First-principles data

We ran DFT-r2SCAN on cubic LaRh3B (space group Pm-3m) (remark: doubtful) and found that its DOS within ~0.4 eV of E_F is 0.521 states/eV per atom.
When orthorhombic NiAl7 (space group Fmmm) is calculated with DFT-PBEsol, the DOS within ~0.4 eV of E_F is 0.381 states/eV per atom.
We ran DFT-r2SCAN on In incorporated on the Mg sublattice (In_Mg) in cubic MgNi2Ga (space group Fm-3m) (1 in every 8 substituted) and found that its DOS within ~0.4 eV of E_F is 0.561 states/eV per atom.
When Pt incorporated on the Cu sublattice (Pt_Cu) in cubic LaCu2In (space group Fm-3m) (1 in every 16 substituted) is calculated with DFT-r2SCAN, the DOS within ~0.4 eV of E_F is 0.438 states/eV per atom.
When δ-Al3Ni2 is calculated with RPBE, the DOS within ~0.4 eV of E_F is 0.296 states/eV per atom.
When B substituting for C in HfC (space group I4/mmm) (under -0.8% of biaxial strain in the (001) plane, 1 in 16) is calculated with DFT-PBE, the DOS within ~0.4 eV of E_F is 0.165 states/eV per atom.
When triclinic Co4NiSi10 (space group P-1) is calculated with DFT-r2SCAN, the DOS within ~0.4 eV of E_F is 0.272 states/eV per atom.
When Ge incorporated on the Sb sublattice (Ge_Sb) in hexagonal Sc6FeSb2 (space group P-62m) (1 in every 6 substituted) is calculated with DFT-PBEsol, the DOS within ~0.4 eV of E_F is 0.970 states/eV per atom.
When Sc2Pt3Si2 (space group Pbam) is calculated with optB88-vdW, the DOS within ~0.4 eV of E_F is 0.225 states/eV per atom.
When Hf incorporated on the vanadium sublattice (Hf_V) in tetragonal TaV2 (space group I41/amd) (biaxial ε_∥ = -1.5% on (001), 25% Hf) is calculated with DFT (LDA) (remark: doubtful: the average over energy may be far from the value at the Fermi level itself, and can even change the other way), the DOS within ~0.4 eV of E_F is 1.124 states/eV per atom.
We ran DFT-PBE on cubic Laves phase CaNi2 and found that its DOS within ~0.4 eV of E_F is 0.797 states/eV per atom.
We ran r2SCAN+rVV10 on a neutral S-on-W antisite (site 2 of 2) in TaW2MoS8 (space group P3m1) (36-atom cell) and found that its DOS within ~0.4 eV of E_F is 0.226 states/eV per atom.